With r2SCAN+rVV10, we obtain for a slab model of the orthorhombic Pca21 HfO2 (011) surface (free-standing, 8 cation layers) (polar axis along c, 3 H2O adsorbed on each surface per 37 Å² cell) (remark: not checked against measurements) a bond length averaged over cation layer 1 counting inward from the face toward which the polarization points of 2.117 angstrom, a bond length averaged over cation layer 2 counting inward from the face toward which the polarization points of 2.127 angstrom, a bond length averaged over cation layer 3 counting inward from the face toward which the polarization points of 2.121 angstrom, a bond length averaged over cation layer 4 counting inward from the face toward which the polarization points of 2.118 angstrom, a bond length averaged over cation layer 5 counting inward from the face toward which the polarization points of 2.116 angstrom and a bond length averaged over cation layer 6 counting inward from the face toward which the polarization points of 2.123 angstrom.
With r2SCAN+rVV10, we obtain for a slab model of the orthorhombic Pca21 Hf0.5Zr0.5O2 (001) surface (free-standing, 6 cation layers) (1 O removed per 26 Å² on each side and 2 F added for each one removed, polar axis along [001], Hf and Zr on alternating planes, faces identified by the as-cut polarization) (remark: not checked against measurements; the film left that phase as it relaxed, and what it became depends on the search) a bond length averaged over cation layer 1 counting inward from the face toward which the polarization points of 2.081 angstrom, a bond length averaged over cation layer 2 counting inward from the face toward which the polarization points of 2.136 angstrom, a bond length averaged over cation layer 3 counting inward from the face toward which the polarization points of 2.133 angstrom, a bond length averaged over cation layer 4 counting inward from the face toward which the polarization points of 2.132 angstrom, a bond length averaged over cation layer 5 counting inward from the face toward which the polarization points of 2.131 angstrom and a bond length averaged over cation layer 6 counting inward from the face toward which the polarization points of 2.090 angstrom.
With r2SCAN+rVV10, we obtain for a slab model of the orthorhombic Pca21 ZrO2 (101) surface (free-standing, 8 cation layers) (polar c axis, 2 O replaced with F (2 F per O) on each face of a 37 Å² surface cell) (remark: not checked against measurements; it may have no barrier to the lower form; only metastable) a bond length averaged over cation layer 1 counting inward from the face toward which the polarization points of 2.086 angstrom, a bond length averaged over cation layer 2 counting inward from the face toward which the polarization points of 2.148 angstrom, a bond length averaged over cation layer 3 counting inward from the face toward which the polarization points of 2.139 angstrom, a bond length averaged over cation layer 4 counting inward from the face toward which the polarization points of 2.131 angstrom, a bond length averaged over cation layer 5 counting inward from the face toward which the polarization points of 2.140 angstrom and a bond length averaged over cation layer 6 counting inward from the face toward which the polarization points of 2.122 angstrom.